Computed values

fluorite cerium dioxide, Er at the Ce position (Er_Ce) | HSE06 | distance between Er and its nearest neighbor O in the -1 charge state: 2.38 angstrom | displacement of Er from the lattice site in charge state -1: 0.00 angstrom
bixbyite indium(III) oxide, Er atom occupying an In lattice site, substitutional on Wyckoff letter d (multiplicity 24), surrounded by 6 oxygen atoms averaging 2.19 Å away | DD-RSH-CAM | distance between Er and its nearest neighbor O in the 0 charge state: 2.21 angstrom | displacement of Er from the lattice site in charge state 0: 0.01 angstrom